Compound & Symmetry & Method & Volumetric mass density [g/cc] & Formation energy with respect to competing phases [meV/atom] & Cohesive energy Ec [eV atom⁻¹] \\
\hline
CaZn(SCN)4 & C2, no. 5 & r2SCAN meta-GGA & 2.00 & 293 & 4.85 \\
BiTiSbO6 & P-31c, no. 163 & r2SCAN meta-GGA & 6.71 & 27 & 5.04 \\